Computed values

AsP$_{4}$Y (space group P2$_{1}$/m, monoclinic), (10$\bar{1}$) slab / the study of adsorption in HSE06+D4 (starting from r2SCAN+rVV10's structures) / adsorption energy of S by HSE06+D4 -0.48 eV
AgSbSr (space group P6$_{3}$/mmc, hexagonal), (10$\bar{1}$2) slab / the study of adsorption in HSE06+D4 (starting from r2SCAN's structures) (remark: at this coverage) / adsorption energy of S by HSE06+D4 -0.91 eV / adsorption energy of O less that of S by HSE06+D4 1.141 eV
CaCu$_{2}$Ga$_{2}$ (space group I4/mmm, tetragonal), (103) slab / the study of adsorption in HSE06+D4 (starting from r2SCAN's structures) / adsorption energy of S by HSE06+D4 -1.943 eV
Cu$_{3}$Ga$_{5}$Lu$_{2}$ (space group P$\bar{4}$m2, tetragonal), (103) slab / the study of adsorption in HSE06+D4 (starting from r2SCAN's structures) (remark: on one of two sides that nearly tie) / adsorption energy of S by HSE06+D4 -2.44 eV
Cu$_{3}$Rh (space group I4/mmm, tetragonal), (112) slab / the study of adsorption in HSE06+D4 (starting from r2SCAN's structures) / adsorption energy of S by HSE06+D4 -1.62 eV